{"formula": "K₂Pu₂HfSe₆", "sg": "C2/m", "xc": "r²SCAN+rVV10", "conduction-band density-of-states effective mass [m₀]": 18, "effective DOS N_c (T = 300 K) [cm^-3]": 1.9e+21, "CB1–CB2 separation within the CBM spin channel [eV]": 0.00, "valence band DOS mass [m₀]": 19, "effective density of states for holes at room temperature [cm^-3]": 2e+21, "E(VB) − E(VB−1) in the spin channel of the valence-band maximum [eV]": 0.00}
{"formula": "FeInAlF₆", "sg": "C2", "xc": "r²SCAN+U", "magnetic moment [μB/atom]": 0.44}
{"formula": "Cs₃RbAu₄", "sg": "Pmmm", "xc": "r²SCAN shifted to the HSE06 gap", "calculated absorption onset relative to the band gap [eV]": 0.89, "absorption threshold for vertical transitions at α = 10 μm⁻¹ [eV]": 2.21, "absorption coefficient at 589 nm from direct transitions [per μm]": 7.9, "maximum theoretical PV efficiency for a 0.5-micrometer-thick absorber (direct absorption only) [%]": 10.5}
{"formula": "MgZn2Ga2", "sg": "I4/mmm", "xc": "r2SCAN", "reflectance at a wavelength of 450 nm [%]": 65, "reflectance at a wavelength of 550 nm [%]": 63, "reflectance at a wavelength of 633 nm [%]": 65, "reflectance at a wavelength of 650 nm [%]": 64}